r2SCAN predicts that BeCd2Zn5S8 (space group R3m) has an electron effective mass of 0.22 mₑ. PBEsol gives LaAuSe2 (space group Pnnm) an electron effective mass of 0.33 mₑ. PBEsol predicts that Li2MgTiSe4 (space group I-4) has an electron effective mass of 1.83 mₑ. r2SCAN gives SrCdOTe (space group P63mc) an electron effective mass of 0.22 mₑ. r2SCAN gives CaSrICl3 (space group R3m) (remark: doubtful) an electron effective mass of 0.89 mₑ. MGGAC gives KMg4Bi3 (space group P4/mmm) an electron effective mass of 0.40 mₑ. HSE06+D3(BJ) gives AuPSe4 (space group P-1) an electron effective mass of 0.54 mₑ. r2SCAN predicts that BaRa2PbF8 (space group P4/mmm) has an electron effective mass of 0.99 mₑ.